Computed values

crystal & symmetry & system & theory & result \\
\hline
orthorhombic Ba$_{3}$HfTi$_{2}$O$_{9}$ & Amm2, No. 38 & uniaxially strained by -1.2% along [001] & DFT (PBEsol) & strain energy E$_{s}$ 1.372 meV per atom; uniaxial stress (tension positive) -2.489 GPa \\
hexagonal MoSeTe & P6$_{3}$mc, No. 186 & +0.5% biaxial strain parallel to (0001) & PET-OMat-S+D3(BJ) (machine-learned potential) & strain energy E$_{s}$ 0.646 meV per atom; mean in-plane normal stress in the tension-positive convention 0.943 GPa \\
trigonal CoNi$_{2}$Si$_{6}$ & P-3m1, No. 164 & uniaxially strained by -1.2% along [0001] & SevenNet-0 (machine-learned potential) & strain energy E$_{s}$ 0.610 meV per atom; uniaxial stress (tension positive) -1.120 GPa \\
SrCaTi2O6 & I-42m & -1.2% biaxial strain in the (001) plane & MACE-MPA-0 (machine-learned potential) & strain energy E$_{s}$ 3.195 meV per atom; mean in-plane normal stress in the tension-positive convention -3.647 GPa \\
rhombohedral Al$_{3}$Ni$_{2}$ & R-3m, No. 166 & uniaxially strained by +2% along [0001] & EAM (force field) & strain energy E$_{s}$ 2.666 meV per atom; uniaxial stress (tension positive) 3.003 GPa \\
monoclinic Pb$_{6}$CdZnSe$_{8}$ & P2/m, No. 10 & -3% biaxial strain parallel to (001) & DFT (PBE) & strain energy E$_{s}$ 10.45 meV per atom; mean in-plane normal stress in the tension-positive convention -2.046 GPa \\
monoclinic CdZn$_{2}$SSe$_{2}$ & Cm, No. 8 & uniaxially strained by +1% along [100] & DFT (PBEsol) & strain energy E$_{s}$ 0.549 meV per atom; uniaxial stress (tension positive) 0.756 GPa \\
tetragonal LuAgS$_{2}$ & I4$_{1}$/amd, No. 141 & +0.8% biaxial strain parallel to (100) & PET-OMat-S (machine-learned potential) & strain energy E$_{s}$ 0.418 meV per atom; mean in-plane normal stress in the tension-positive convention 0.679 GPa \\